Simulation summary

[Ta(C6H5O3)(OH)4] (solvent: water), distorted octahedral, singlet, ligand bound by 1 carbonyl O and 1 phenolic O; ligand, in any protonation state: maltolate by B3LYP-D4/C-PCM with no outer waters → bond length from Ta to the ligand's phenolic O 2.069 Å, bond length from Ta to the ligand's carbonyl O 2.210 Å, shortest bond length from Ta to hydroxide 1.921 Å, longest bond length from Ta to hydroxide 1.971 Å